Simulation summary

Crystal & Case & Theory & Remark & Reaction energy of filling the O vacancy (negative if favourable) (from ½Cl2, charge 0 when empty and +1 when filled, Fermi level at the conduction band minimum) [eV] & Reaction energy of filling the O vacancy (negative if favourable) (from ½Cl2, charge +2 when empty and +1 when filled, Fermi level at the conduction band minimum) [eV] \\
\hline
a-InGaZnO (In:Ga:Zn = 2:1:2) with one O atom replaced by Cl & at an O site originally bonded to Ga at 1.80 Å, Zn at 1.96 Å, In at 2.10 Å & r²SCAN & a learned potential made the glass; not checked against measurements; one site in one model & -1.85 & -1.79 \\